{"compound": "OH-terminated α-cristobalite SiO2(101) with 4.9 single Si-OH groups per nm²", "system": "band of the Si-O stretch of O bonded to Hf and Si (one mode per cell) at the reacting site after the step Hf-O-H* + Ti(OMe)4 → Hf-O-Ti(OMe)3* + MeOH (earlier: HfCl4 binds at O-H and loses Cl as HCl, then H2O replaces the grafted group's Cl with OH, releasing HCl (three times)), 1.6 nm² supercell", "method": "rev-vdW-DF2", "remark": "such values missed their lab check in r2SCAN+rVV10; the product may have lower forms", "harmonic frequency [cm-1]": 1012}